DFT results

Crystal	Symmetry	System	Theory	Remark	Work function [eV]	expt.
rhombohedral Hf4C3N	R-3m, no. 166	(11-20) slab, 4.9 Å film	DFT-r2SCAN	-	3.5	-
EuGe2-type CaSi2	P-3m1, no. 164	(11-20) slab, 3.9 Å film	DFT (LDA)	-	4.4	-
orthorhombic HfNiSi2	Pmn21, no. 31	(100) slab, 3.9 Å film	DFT-PBE	-	4.4	-
CdO	-	(001) thin film, about 12 Å thick, with Cu for the outermost Cd	DFT-HSE06	doubtful: this k-mesh is coarse for a metal	6.7	-
orthorhombic WMo2	Fmmm, no. 69	(100) slab, 4.7 Å film	DFT-r2SCAN	-	4.0	-
rhombohedral YCl	R-3m, no. 166	2D slab, 3 layers	DFT (LDA)	-	5.0	-
eta-AuSn4	Ccce, no. 68	(001) slab, 6.5 Å film	DFT-PBEsol	-	4.1	-
fcc Ca	Fm-3m, no. 225	(110) slab, 7.8 Å film	DFT-r2SCAN	-	2.8	Ca (Fm-3m): work function = 2.8 eV (polycrystal)
alpha-CuV2O6	P-1, no. 2	(100) slab, 6.7 Å film	vdW-DF-C09	-	6.2	-
O'3-NaNiO2	C2/m	(100) surface, 7.5 Å film	optB88-vdW	doubtful: the cells may differ in a second way, such as a distortion that only some of them made, so their differences needn't come from the stated change	5.9	-
Zr2CSn MAX phase	P63/mmc, no. 194	(11-20) slab, 8.4 Å film	DFT-r2SCAN	-	3.5	-
cubic MgAgSb	F-43m, no. 216	(110) slab, 11.4 Å film	PBE+D3(BJ)	-	4.2	-
hexagonal ordered Ta0.5Nb0.5N	P-6m2, no. 187	(11-20) slab, 7.4 Å film	DFT-PBE	-	4.2	-
tetragonal CdSnS2	P4/mmm, no. 123	(110) slab, 11.1 Å film	DFT-PBEsol	-	4.2	-
rhombohedral Ti2Pt2GeSi	R3m, no. 160	(11-20) slab, 6.2 Å film	DFT-PBE	-	4.1	-
SiC	R-3m	(11-20) surface, 6.2 Å film	DFT (LDA)	-	5.2	SiC (4H, P63mc): work function = 4.5 eV
HfSe2	-	substitutional vanadium on the Hf site in a sheet, 1 in 12	DFT-PBEsol	-	5.4	-
Li2Sn5	P4/mbm	(100) surface, 15.2 Å film	vdW-DF-cx	-	3.6	-
orthorhombic TaNb2CN2	Immm, no. 71	(010) slab, 8.8 Å film	DFT-PBE	-	3.4	-
tetragonal RhNiAs	P4/nmm, no. 129	(100) slab, 8.9 Å film	DFT-r2SCAN	-	4.9	-
WNbO4	Cmmm	(010) surface, 14.1 Å film	DFT-PBEsol	-	5.0	-
trigonal NiAgCu2	P-3m1, no. 164	(10-10) slab, 4.6 Å film	DFT-PBE	-	4.8	-
orthorhombic ordered Ta0.5Nb0.5P	Imm2, no. 44	(100) slab, 5.0 Å film	DFT-PBE	-	4.2	-
NbC	-	(0001) thin film, about 9 Å thick, with In for the outermost Nb	DFT-PBE	-	3.6	-